Computed values

We ran PBEsol on Ga_Al (next to 8 Al and 6 Cr) in Cr4Al3 [I4/mmm] (1/15 substitution) and found that its density of states within about 0.4 eV of the Fermi energy is 0.579 states/eV per atom, its spin polarisation near the Fermi level is -0.59 %, its net spin magnetisation per cell is 3.845 μ_B and its maximum site-projected spin moment is 0.796 μ_B.
When a neutral B vacancy in Ni2B [Fm-3m] (24-atom cell) is calculated with HSE06, the density of states within about 0.4 eV of the Fermi energy is 0.383 states/eV per atom.